First-principles data

## Sn₃P₄ (space group P-43m)
MGGAC results
hole mass (harmonic mean over directions): 0.459 m_e

## Rb2Li2ThO4 (space group C2/m)
AM05 results
remark: doubtful
hole mass (harmonic mean over directions): 3.191 m_e

## In₂TeS₅ (space group P1)
revTPSS results
remark: doubtful
hole mass (harmonic mean over directions): 3.246 m_e

## SrCuLaSe3 (space group P21/m)
DFT-PBEsol results
remark: doubtful
hole mass (harmonic mean over directions): 1.090 m_e

## Ba₃Ca₄O₇ (space group Immm)
DFT (LDA) results
hole mass (harmonic mean over directions): 0.889 m_e

## Cu₂CdSnSe₂S₂ (space group Fmm2)
DFT-HSE06 results
hole mass (harmonic mean over directions): 0.456 m_e
energy of mixing from Cu2CdSnSe4 and Cu2CdSnS4 in the I-42m structure: 6.423 meV/atom

## YSc₂InN₄ (space group I4/mmm)
DFT (LDA) results
remark: doubtful
hole mass (harmonic mean over directions): 0.465 m_e

## Zn2Cd2STe3 (space group C2)
PBEsol+D3 results
hole mass (harmonic mean over directions): 0.207 m_e
energy of mixing from Zn4STe3 and Cd4STe3 in the I-42m structure: -1.016 meV/atom

## MgHgS₂ (space group P3m1)
v2-sregTM results
hole mass (harmonic mean over directions): 0.342 m_e

## NaBaHgBi (space group F-43m)
MN15-L results
hole mass (harmonic mean over directions): 0.218 m_e

## PdAs2 (space group C2/c)
DFT-r2SCAN results
hole mass (harmonic mean over directions): 0.257 m_e
shear modulus (Hill average): 46.51 GPa
Young's modulus (Hill average): 118.8 GPa
Poisson's ratio (Hill average): 0.278
longitudinal speed of sound in a polycrystal: 4.607 km/s

## Cd₂MnS₃ (space group P6₃mc)
DFT-r2SCAN results
remark: not the ground state
hole mass (harmonic mean over directions): 0.596 m_e
largest spin moment on one atom: 4.435 μB

## Ba2SrS3 (space group P-3m1)
DFT (LDA) results
hole mass (harmonic mean over directions): 0.542 m_e

## Hf2SnS4Se2 (space group P-3m1)
vdW-DF-cx results
remark: doubtful: the gap is so narrow that the bands may be inverted
hole mass (harmonic mean over directions): 0.556 m_e

## Ag₂TaNb₅O₁₆ (space group P1)
vdW-DF2 results
hole mass (harmonic mean over directions): 2.019 m_e

## Rb4LiH5 (space group R-3m)
BLYP results
hole mass (harmonic mean over directions): 1.506 m_e

## Li₂RaSiS₄ (space group I-42m)
r²SCAN+D4 results
hole mass (harmonic mean over directions): 1.079 m_e

## SnGe₇As₈Se₈ (space group P2)
r²SCAN+D3(BJ) results
remark: doubtful
hole mass (harmonic mean over directions): 0.743 m_e

## CsRbInBr₅ (space group Pmmm)
optB88-vdW results
remark: doubtful
hole mass (harmonic mean over directions): 1.111 m_e

## Ga₂ZnGeO₆ (space group R3)
DFT-r2SCAN results
hole mass (harmonic mean over directions): 2.026 m_e

## MgHfSiO₅ (space group C2/c)
DFT-r2SCAN results
remark: doubtful
hole mass (harmonic mean over directions): 3.077 m_e

## Lu₂S₂Se (space group Immm)
rev-vdW-DF2 results
remark: doubtful
hole mass (harmonic mean over directions): 0.635 m_e

## B₂Ga₂Al₃As₇ (space group R3m)
r²SCAN+D3(BJ) results
hole mass (harmonic mean over directions): 0.183 m_e

## LiTlHfF6 (space group P312)
DFT-PBEsol results
hole mass (harmonic mean over directions): 1.300 m_e
shear modulus (Hill average): 10.88 GPa
Young's modulus (Hill average): 28.79 GPa
elastic constant C11: 47.58 GPa
elastic constant C12: 22.75 GPa